First-principles data

GFN1-xTB (tight binding) gives orthorhombic GeSn (Imm2, #44) (+1% (010) biaxial strain) a strain energy per atom of 1.333 meV per atom and an average in-plane stress (σxx + σyy)/2 (tensile > 0) of 0.743 GPa.
PET-OMat-S (machine-learned potential) predicts that Mn3Co2Ni (P4/mmm) (+1.6% biaxial strain in the (001) plane, other dimensions held) has a strain energy per atom of 6.992 meV per atom and an average in-plane stress (σxx + σyy)/2 (tensile > 0) of 5.864 GPa.
PET-OMat-S (machine-learned potential) gives rhombohedral Si7Sn (R3, #146) (-3% (11-20) biaxial strain) a strain energy per atom of 15.98 meV per atom and an average in-plane stress (σxx + σyy)/2 (tensile > 0) of -4.483 GPa.
EDIP (force field) gives 2H-SiC (P63mc) (+1.5% biaxial strain in the (0001) plane, other dimensions held) a strain energy per atom of 8.160 meV per atom and an average in-plane stress (σxx + σyy)/2 (tensile > 0) of 8.251 GPa.
GGA-PBEsol gives rhombohedral CdPbSeTe (R3m, #160) (uniaxial ε_[0001] = +1.6%, ε⊥ = 0) a strain energy per atom of 1.642 meV per atom and a tension-positive uniaxial stress of 1.182 GPa.
EAM (force field) predicts that cubic CoFe (Pm-3m, #221) (uniaxially strained by +3% along [111]) has a strain energy per atom of 8.794 meV per atom and a tension-positive uniaxial stress of 7.812 GPa.
PET-OMAD-S (machine-learned potential) gives NiSi2 (Fm-3m) (-1% uniaxial strain along [001]) a strain energy per atom of 0.491 meV per atom and a tension-positive uniaxial stress of -1.228 GPa.
r²SCAN+D3(BJ)-ATM gives InGaPSb (R3m) (-1% biaxial strain in the (0001) plane) a strain energy per atom of 2.238 meV per atom and an average in-plane stress (σxx + σyy)/2 (tensile > 0) of -1.323 GPa.
PET-OMat-S (machine-learned potential) predicts that Sc2BiFeO6 (R3) (+4.5% biaxial strain in the (11-20) plane, other dimensions held) has a strain energy per atom of 43.65 meV per atom and an average in-plane stress (σxx + σyy)/2 (tensile > 0) of 10.91 GPa.
PET-OMAD-S (machine-learned potential) predicts that an ultrathin sheet of Bi2GeSe2Te2 (uniaxial strain of -1% in the sheet plane, transverse to the shortest primitive vector) has a strain energy per atom of 0.368 meV per atom and a σ2D (uniaxial, tensile positive) of -0.569 N/m.
PET-OMat-S (machine-learned potential) predicts that orthorhombic Fe2MnNi3 (Pmmm, #47) (+0.75% (100) biaxial strain) has a strain energy per atom of 1.351 meV per atom and an average in-plane stress (σxx + σyy)/2 (tensile > 0) of 2.480 GPa.
r²SCAN predicts that beta-germanium nitride (P63/m, #176) (uniaxially strained by +0.8% along [0001]) has a strain energy per atom of 0.970 meV per atom and a tension-positive uniaxial stress of 3.118 GPa.
GFN1-xTB (tight binding) predicts that a sheet of W2MoS5Se (+0.5% uniaxial strain along a shortest lattice vector) has a strain energy per atom of 0.235 meV per atom and a σ2D (uniaxial, tensile positive) of 0.492 N/m.
PET-MAD-S 1.6 (machine-learned potential) gives FeAsS (P21/c) (+2% biaxial strain in the (100) plane, other dimensions held) a strain energy per atom of 13.45 meV per atom and an average in-plane stress (σxx + σyy)/2 (tensile > 0) of 7.187 GPa.
GGA-PBE predicts that zinc-blende ZnSe (F-43m) (-0.75% biaxial strain in the (110) plane) has a strain energy per atom of 0.942 meV per atom and an average in-plane stress (σxx + σyy)/2 (tensile > 0) of -0.839 GPa.
GGA-PBEsol predicts that monoclinic Si2Sn (Cm, #8) (uniaxial ε_[100] = +3.6%, ε⊥ = 0) has a strain energy per atom of 12.38 meV per atom and a tension-positive uniaxial stress of 4.375 GPa.
GGA-PBEsol gives rhombohedral BiLiO6Ti2 (R3, #146) (-1% (0001) biaxial strain) a strain energy per atom of 1.934 meV per atom and an average in-plane stress (σxx + σyy)/2 (tensile > 0) of -2.790 GPa.
r²SCAN predicts that orthorhombic Co2NiRuSi8 (Pmmm, #47) (+1.5% (001) biaxial strain) (remark: doubtful) has a strain energy per atom of 4.517 meV per atom.
PET-OMat-S (machine-learned potential) gives orthorhombic CaLiN (Pnma, #62) (ε_biax = +2% in the (001) plane, all other strains zero) a strain energy per atom of 5.713 meV per atom and an average in-plane stress (σxx + σyy)/2 (tensile > 0) of 3.075 GPa.
PET-OMat-S (machine-learned potential) predicts that defect chalcopyrite cadmium gallium selenide (ε_biax = +1.5% in the (110) plane, all other strains zero) has a strain energy per atom of 2.957 meV per atom and an average in-plane stress (σxx + σyy)/2 (tensile > 0) of 1.119 GPa.
GGA-PBE gives trigonal Hg2STe (P3m1, #156) (uniaxially strained by -1% along [0001]) a strain energy per atom of 0.539 meV per atom and a tension-positive uniaxial stress of -0.537 GPa.
BLYP+D3 gives rhombohedral GaIn3S2Se2 (R3m, #160) (+3% (0001) biaxial strain) a strain energy per atom of 11.27 meV per atom and an average in-plane stress (σxx + σyy)/2 (tensile > 0) of 2.050 GPa.
rigid-ion Morse (force field) predicts that monoclinic GeO4Ti (P21/c, #14) (uniaxial ε_[100] = -4.5%, ε⊥ = 0) has a strain energy per atom of 30.14 meV per atom and a tension-positive uniaxial stress of -22.70 GPa.
PET-OMat-S (machine-learned potential) predicts that cubic Co2Mo (Fd-3m, #227) (-2.4% (001) biaxial strain) has a strain energy per atom of 18.82 meV per atom and an average in-plane stress (σxx + σyy)/2 (tensile > 0) of -10.98 GPa.
SevenNet-l3i5 (machine-learned potential) gives trigonal ditantalum nitride (Ta2N) (P-3m1, #164) (uniaxially strained by -3.6% along [0001]) a strain energy per atom of 14.69 meV per atom and a tension-positive uniaxial stress of -9.730 GPa.
Tersoff (force field) predicts that cubic carbon (C) (Fd-3m, #227) (uniaxially strained by +1.5% along [001]) has a strain energy per atom of 4.150 meV per atom and a tension-positive uniaxial stress of 15.58 GPa.
r²SCAN predicts that YSc4GaN6 (Cmmm) (-1.6% biaxial strain in the (010) plane) (remark: doubtful) has a strain energy per atom of 7.916 meV per atom.
HSE gives rhombohedral CdMgO6Sn2 (R3, #146) (+1.2% (11-20) biaxial strain) (remark: doubtful: it includes the strain energy of another functional's geometry) a strain energy per atom of 8.096 meV per atom.
PET-OMat-S (machine-learned potential) predicts that Pb3STe2 (I4/mmm) (+1.6% biaxial strain in the (001) plane, other dimensions held) has a strain energy per atom of 5.517 meV per atom and an average in-plane stress (σxx + σyy)/2 (tensile > 0) of 1.591 GPa.
MACE-MPA-0 (machine-learned potential) predicts that cubic BaTiO3 (Pm-3m) (+2% biaxial strain in the (001) plane) has a strain energy per atom of 9.329 meV per atom and an average in-plane stress (σxx + σyy)/2 (tensile > 0) of 5.470 GPa.
GGA-PBE predicts that cubic perovskite barium zirconate (+1% (110) biaxial strain) has a strain energy per atom of 2.745 meV per atom and an average in-plane stress (σxx + σyy)/2 (tensile > 0) of 2.837 GPa.
GGA-PBE predicts that trigonal rubidium hexafluorostannate (Rb2SnF6) (P-3, #147) (under +3.6% shear between [0001] and [1-100]) has a strain energy per atom of 0.493 meV per atom and a shear stress τ of 0.237 GPa.